DFT results

BaO2H2(001) (P21/c)/CaMg2Sb2(0001) (P-3m1) heterointerface, lattice match 2 by r²SCAN+rVV10 with HSE06 band edges => VBO (BaO2H2 − CaMg2Sb2) -4.23 eV, CBO (BaO2H2 − CaMg2Sb2) 1.08 eV